We ran HSE06//r²SCAN+rVV10 on the reaction O(surface) + F2(g) → 2 F(surface) + 1/2 O2(g) on tetragonal SrTiO₃(001) with a TiO₂ top layer, originally bare, after O-to-F substitution of 0.8 O per nm² at 2 F per replaced O (1.21 nm² cell) (remark: not checked against measurements) and found that its mean differential reaction energy over the range from zero to this coverage is -5.66 eV.
We ran rev-vdW-DF2//r²SCAN+rVV10 on the reaction 1/2 H2(g) → H(surface) on β-Si₃N₄(10-10) slab, initially unpassivated, carrying adsorbed hydrogen at an areal density of 3.0 atoms/nm² (1.32 nm² cell) (remark: not checked against measurements; a rebuilt layer, which a real surface needn't reach) and found that its mean differential reaction energy over the range from zero to this coverage is -1.56 eV and its mean ΔE_rxn from 1.5 nm⁻² up to this coverage is -1.61 eV.
When the reaction HF(g) → HF(surface, split or whole) on GaN (10-10) slab with every top Ga bonded to one OH and every top N to one H, plus 4.1 adsorbed HF per nm² (0.99 nm² cell) is calculated with HSE06//r²SCAN+rVV10 (remark: not checked against measurements; a rebuilt layer, which a real surface needn't reach), the mean differential reaction energy over the range from zero to this coverage is -1.00 eV and the mean ΔE_rxn from 2.0 nm⁻² up to this coverage is -1.19 eV.
When the reaction O(g) → O(surface) on initially bare Ag(100), after adsorbing 6.0 O per nm² (1.33 nm² cell) is calculated with RPBE//r²SCAN+rVV10 (remark: r2SCAN+rVV10 missed its lab check), the mean differential reaction energy over the range from zero to this coverage is -3.05 eV.
When the reaction O(g) → O(surface) on 4H-SiC(000-1) with one H on each top C atom, after adsorbing 24.4 O per nm² (0.98 nm² cell) is calculated with rev-vdW-DF2//r²SCAN+rVV10 (remark: r2SCAN+rVV10 missed its lab check on metals; a rebuilt layer, which a real surface needn't reach; on the hexagonally stacked one of this polytype's two terraces), the mean differential reaction energy over the range from zero to this coverage is -6.12 eV.
When the reaction 1/2 H2(g) → H(surface) on H adsorbed on clean Au(100), coverage 0.7 nm⁻² (1.34 nm² cell) is calculated with rev-vdW-DF2//r²SCAN+rVV10 (remark: r2SCAN+rVV10 missed its lab check), the mean differential reaction energy over the range from zero to this coverage is 0.11 eV.
We ran RPBE//r²SCAN+rVV10 on the reaction S(g) → S(surface) on initially bare Ge(100), with buckled dimers (p(2×2)), after adsorbing 6.3 S per nm² (1.28 nm² cell) (remark: r2SCAN+rVV10 missed its lab check on metals; a rebuilt layer, which a real surface needn't reach) and found that its mean differential reaction energy over the range from zero to this coverage is -3.70 eV.
When the reaction HF(g) → F(surface) + 1/2 H2(g) on initially bare Rh(100), after adsorbing 13.9 F per nm² (1.15 nm² cell) is calculated with r²SCAN+rVV10 (remark: this method missed its lab check; its electronic state is in doubt), the mean differential reaction energy over the range from zero to this coverage is 0.02 eV.
When the reaction O(surface) + H2S(g) → S(surface) + H2O(g) on initially bare α-MoO3(010), after replacing 1.5 O per nm² by S (1.29 nm² cell) is calculated with r²SCAN+rVV10 (remark: not checked against measurements; the slab may be too thin), the mean differential reaction energy over the range from zero to this coverage is -0.13 eV and the mean ΔE_rxn from 0.8 nm⁻² up to this coverage is -0.14 eV.
When the reaction 1/2 O2(g) → O(surface) on initially bare Pd(111), after adsorbing 11.4 O per nm² (0.79 nm² cell) is calculated with r²SCAN+rVV10 (remark: this method missed its lab check; a rebuilt layer, which a real surface needn't reach; its electronic state is in doubt; r2SCAN+rVV10's magnetism here may be an artefact), the mean differential reaction energy over the range from zero to this coverage is -0.98 eV and the mean ΔE_rxn from 7.6 nm⁻² up to this coverage is -0.72 eV.
When the reaction 1/2 O2(g) → O(surface) on O-adsorbed RuAl(110) (θ = 8.0 O/nm², initially adsorbate-free surface) (1.00 nm² cell) is calculated with r²SCAN+rVV10 (remark: this method missed its lab check; a rebuilt layer, which a real surface needn't reach; r2SCAN+rVV10's magnetism here may be an artefact), the mean ΔE_rxn from 4.0 nm⁻² up to this coverage is -3.72 eV.
When the reaction S(g) → S(surface) on initially bare TiN(100), after adsorbing 2.8 S per nm² (0.71 nm² cell) is calculated with r²SCAN+rVV10 (remark: not checked against measurements; a rebuilt layer, which a real surface needn't reach), the mean differential reaction energy over the range from zero to this coverage is -3.99 eV.
When the reaction H(surface) + 1/2 F2(g) → F(surface) + 1/2 H2(g) on diamond(100)-(2×1), with one H on each dimer atom, after replacing 11.9 H per nm² by F (1.01 nm² cell) is calculated with RPBE//r²SCAN+rVV10 (remark: r2SCAN+rVV10 missed its lab check on metals), the mean differential reaction energy over the range from zero to this coverage is -1.59 eV.
When the reaction HCl(g) → HCl(surface, split or whole) on α-quartz SiO2(10-10) with 7.6 vicinal silanols per nm², after adsorbing 6.1 HCl per nm² (1.31 nm² cell) is calculated with (RPA+rSE)@PBEsol//r²SCAN+rVV10 (remark: not checked against measurements), the mean differential reaction energy over the range from zero to this coverage is -0.31 eV.
When the reaction 1/2 O2(g) → O(surface) on initially bare Si0.5Ge0.5(100), with buckled dimers (p(2×2)), after adsorbing 19.6 O per nm² (1.23 nm² cell) is calculated with r²SCAN+rVV10 (remark: this method missed its lab check on metals; a rebuilt layer, which a real surface needn't reach; one random arrangement of the alloy), the mean differential reaction energy over the range from zero to this coverage is -4.10 eV and the mean ΔE_rxn from 13.1 nm⁻² up to this coverage is -3.90 eV.
When the reaction O(surface) + 2 HCl(g) → 2 Cl(surface) + H2O(g) on initially bare monoclinic WO3(001), after replacing 5.5 O per nm² by 2 Cl each (1.08 nm² cell) is calculated with rev-vdW-DF2//r²SCAN+rVV10 (remark: not checked against measurements; a rebuilt layer, which a real surface needn't reach), the mean differential reaction energy over the range from zero to this coverage is -0.07 eV and the mean ΔE_rxn from 3.7 nm⁻² up to this coverage is 1.00 eV.